* alpha-cristobalite SiO2 (101) surface bearing 4.9 F per square nanometre, ligand transfer F* + Al(CH3)2(OCH3) → OCH3* + AlF(CH3)2, which hands OCH3 to a top Si atom (originally bonded to 3 O and 1 F), lateral cell area of 1.63 nm²: r2SCAN+rVV10 (remark: this method missed its lab check on barriers; no saddle was found) activation barrier (from the adsorbed state) 0.95 eV, overall barrier (largest rise from any state to a later one, desorption included) 0.95 eV
* chlorine-covered germanium (111) surface, reaction GeCl2(g) + Cl* → GeCl3* (insertion in a surface bond) at a surface Ge atom, 1.25 nm² slab cell: rev-vdW-DF2//r2SCAN+rVV10 (remark: not checked against measurements) activation barrier (from the adsorbed state) 0.92 eV, transition-state energy (relative to the separated reactants) 0.65 eV, reverse barrier 0.63 eV, overall barrier (largest rise from any state to a later one) 0.92 eV
* amorphous Y2Si2O7 network, reaction Si-O + HF → Si-F + H-O of one molecule with one Si-O bond, bond with the minimum transition-state energy among those sampled: PBE0-D3(BJ) on r2SCAN+rVV10 geometries (remark: barely checked against measurements; a learned potential made the glass; probably about 0.2 eV too low, to judge by coupled cluster on molecules; the search is unsure in glasses with a metal; the molecule may have easier ways to react; the attacked bond doesn't fully break; includes the molecule's move from another atom, where it may react more easily) activation barrier (from the molecule's lowest state beside the bond) 0.22 eV
* β-Si3N4(0001) with 6.0 NH2 and 6.0 NH per nm², etch step (*N)2(*NH)SiF + HCl(g) → (*N)(*NH)SiClF + *NH (HCl breaking the Si-N back bond (to *N)), 1.50 nm² cell: RPBE//r2SCAN+rVV10 (remark: r2SCAN+rVV10 missed its lab check on barriers; a higher saddle may lie on the way; the saddle covers only a later part of the step) activation barrier (from the adsorbed state) 2.60 eV, transition-state energy (relative to the separated reactants) 2.08 eV
* (110) surface of silicon with every outermost atom terminated by a single hydrogen atom, etch step (*Si)(*SiH)2Si• + C2F6(g) → (*Si)(*SiH)2SiF + CF3(CF2)(g) (the dangling bond taking F from C2F6), periodic slab with a lateral area of 1.25 nm²: rev-vdW-DF2//r2SCAN+rVV10 (remark: r2SCAN+rVV10 missed its lab check on barriers; semilocal DFT tends to lower or remove radicals' barriers) activation barrier (from the adsorbed state) 0.87 eV, transition-state energy (relative to the separated reactants) 0.70 eV, reverse barrier (from the adsorbed products) 1.34 eV, overall barrier (largest rise from any state to a later one, desorption included) 0.87 eV
* otherwise clean AlN(10-10), reaction N2H4(g) + H* → N2H3* + H2(g) (exchange with a surface group; the molecule's H atom bonds to the surface group's H atom, and the rest of the molecule stays on the surface) at a surface Al atom, 1.23 nm² cell: rev-vdW-DF2//r2SCAN+rVV10 (remark: not checked against measurements; a higher saddle may lie on the way; the barrier may be largely the molecule's release from another site; the saddle covers only a later part of the step; the saddle may be that of another motion) activation barrier (from the adsorbed state) 1.56 eV, transition-state energy (relative to the separated reactants) -1.12 eV, overall barrier (largest rise from any state to a later one, desorption included) 1.75 eV